Simulation summary

1. HfZrFe4Si2 (#123): GGA-PBEsol net spin moment 0.0 Bohr magnetons per atom
2. Sc4Hf3N8 (#166): r²SCAN net spin moment 0.0 Bohr magnetons per atom
3. RaCuAl4Si2 (#166): r²SCAN net spin moment 0.0 Bohr magnetons per atom
4. LaB2C2 (#127): GGA-PBEsol net spin moment 0.0 Bohr magnetons per atom
5. Cd2Al2C (#166): r²SCAN net spin moment 0.0 Bohr magnetons per atom
6. La2ZnO4 (#139): HSE net spin moment 0.0 Bohr magnetons per atom
7. rhombohedral bismuth telluride (#166): optB86b-vdW net spin moment 0.0 Bohr magnetons per atom
8. TiAl (C2/m): GGA-PBEsol net spin moment 0.0 Bohr magnetons per atom
9. CaMgCu2P2 (P-3m1): r2SCAN+rVV10 net spin moment 0.0 Bohr magnetons per atom
10. Mg2Zr7C3N6 (#162): GGA-PBEsol net spin moment 0.0 Bohr magnetons per atom
11. KNaTe (Pnma): r2SCAN+rVV10 net spin moment 0.0 Bohr magnetons per atom
12. TaNb2B6 (#191): r²SCAN net spin moment 0.0 Bohr magnetons per atom
13. V2AlB6 (#191): r²SCAN net spin moment 0.0 Bohr magnetons per atom
14. SrSc2Zr2Sb2S (I4/mmm): r²SCAN net spin moment 0.0 Bohr magnetons per atom
15. CaTaN2 (#166): r²SCAN net spin moment 0.0 Bohr magnetons per atom
16. Mg2BeGa4Al2Te12 (#5): r²SCAN net spin moment 0.0 Bohr magnetons per atom
17. BaAsO3 (#14): r²SCAN net spin moment 0.0 Bohr magnetons per atom
18. MgHg4S5 (#119): r2SCAN+rVV10 net spin moment 0.0 Bohr magnetons per atom
19. Sb11S18 (#1): r2SCAN+rVV10 net spin moment 0.0 Bohr magnetons per atom
20. ScMo2N4 (#58): r²SCAN net spin moment 0.0 Bohr magnetons per atom
21. BaNbTcO7 (#148): r²SCAN net spin moment 0.0 Bohr magnetons per atom
22. Zn8Al7GeSiP7S8 (Cm): r2SCANh net spin moment 0.0 Bohr magnetons per atom
23. Ca9CdO10 (#12): r²SCAN net spin moment 0.0 Bohr magnetons per atom
24. Rh2TiTe7 (Pmmn): r2SCAN+D4 net spin moment 0.0 Bohr magnetons per atom